Crystal; Space group; Case; Theory; Remark; Result; experiment
K3Sr2Ca2Bi3F20; Cmmm, no. 65; -; r2SCAN meta-GGA; -; "modulus of elasticity in shear 31 GPa; tensile modulus 81 GPa"; -
K2NiO2; I4/mmm, no. 139; -; r2SCAN+U; -; "modulus of elasticity in shear 16 GPa; tensile modulus 42 GPa"; -
Ru4Ta3O14; P42/mnm; (100) surface; r2SCAN meta-GGA; -; specific surface energy 1.53 J/m²; -
Mg3Al6Mo4Se6S14; P3, no. 143; -; r2SCAN+rVV10; -; ΔE_f -1.11 eV per atom; -
Pb2MgSe3; P2_1/m, no. 11; -; r2SCAN+rVV10; -; ΔE_f -0.90 eV per atom; -
PbCu2O4; I4_1/a, no. 88; (211) slab; r2SCAN+U+rVV10; -; specific surface energy 1.30 J/m²; -
PbZn(BO3)2; P2/c, no. 13; -; r2SCAN+rVV10; -; ΔE_f -1.97 eV per atom; -
CoCu2Ga7; P4/mnc, no. 128; (111) slab, spin-paired calculation; r2SCAN meta-GGA; -; specific surface energy 0.89 J/m²; -
CsCdZn3Ga3Al2Te3Se9; P1, no. 1; (01-1) slab; r2SCAN+rVV10; -; specific surface energy 0.56 J/m²; -
La2CuTe; R-3m; (10-17) surface; r2SCAN meta-GGA; -; specific surface energy 0.74 J/m²; -
KNaIr4Zn2Ge4; P4mm, no. 99; -; r2SCAN+rVV10; -; bulk modulus 54 GPa; -
Zn3FeO4; Pmn2_1, no. 31; -; r2SCAN+U; -; volume per atom 12.0 Å³ per atom; -
silicon(II) chloride (SiCl2); Pnma, no. 62; -; r2SCAN+rVV10; -; "ρ 2.02 g/cc; E_hull (compound itself excluded from the hull) 75 meV per atom; E_coh per atom 3.66 eV per atom"; -
SrZn2N2; Pnma, no. 62; -; HSE06 hybrid DFT; -; volume per atom 13.2 Å³ per atom; -
Sc3CoGa2; P4/mmm, no. 123; (110) slab; r2SCAN meta-GGA; -; specific surface energy 1.50 J/m²; -
CaB2C2; P4/mbm, no. 127; -; DFT (PBEsol); -; "ρ 2.73 g/cc; E_hull (compound itself excluded from the hull) 21 meV per atom; density of states at the Fermi energy 0.11 per eV per atom"; -
KNa11Rh6F36; P321, no. 150; -; r2SCAN meta-GGA; the magnetic order is undecided; total magnetic moment per atom 0.00 μB per atom; -
Na2CaOs4P4; I4/mmm, no. 139; -; r2SCAN meta-GGA; -; total magnetic moment per atom 0.00 μB per atom; -
HfTaN3; R3c, no. 161; -; r2SCAN meta-GGA; -; "modulus of elasticity in shear 98 GPa; tensile modulus 259 GPa"; -
Ba4Sr2Mg2MnTiMo2O18; Immm; -; r2SCAN+U; -; "largest local moment 2.59 Bohr magnetons; magnetisation μ_0M 0.00 T; E(lowest non-FM order) − E(FM) -3 meV per magnetic atom"; -
WSi2N4; R3m, no. 160; -; r2SCAN+rVV10; -; volume per atom 10.3 Å³ per atom; -
Sc3SiSb; I4/mmm, no. 139; -; r2SCAN meta-GGA; -; volume per atom 22.4 Å³ per atom; -
AcOF; R-3m; -; r2SCAN meta-GGA; -; bulk modulus 107 GPa; -
TlLa2BiO7; Imma; -; r2SCAN meta-GGA; -; total magnetic moment per atom 0.00 μB per atom; -
Hf16Ta2CdGa4C12Bi4; P2/m, no. 10; -; r2SCAN meta-GGA; -; "ρ 11.32 g/cc; E_hull (compound itself excluded from the hull) 18 meV per atom; E_coh per atom 6.73 eV per atom; density of states at the Fermi energy 0.24 per eV per atom"; -
Mg2Co5SiB2; P4/mbm; -; r2SCAN meta-GGA; -; bulk modulus 209 GPa; -
Hf4In3C2; P-6m2, no. 187; -; r2SCAN meta-GGA; -; total magnetic moment per atom 0.00 μB per atom; -
Bi2Sb3As3O12; P-1, no. 2; -; r2SCAN meta-GGA; -; "weighted surface energy of the Wulff shape 0.17 J/m²; relative area of the most exposed facet family in the Wulff construction 42 %; equilibrium crystal shape (ECS) flatness 3.1"; -
TiSeS; P2_1/m, no. 11; -; r2SCAN+rVV10; -; "ρ 4.17 g/cc; E_coh per atom 4.97 eV per atom; density of states at the Fermi energy 0.08 per eV per atom"; -
HfSnO3; R-3, no. 148; (0001) slab; r2SCAN meta-GGA; -; specific surface energy 0.03 J/m²; -
GeSi; R-3m, no. 166; -; HSE06 hybrid DFT; -; "calculated smallest direct gap 1.32 eV; calculated E_g^SOC 0.76 eV"; Si0.5Ge0.5 (alloy, amorphous): optical gap = 1.45 eV (film, hydrogenated a-Si,Ge:H, about 50 at.% Ge, glow discharge, Tauc plot)
Ba3Zr2Se2S5; P4_2/mnm, no. 136; -; HSE06 hybrid DFT; -; calculated bandgap energy 1.40 eV; -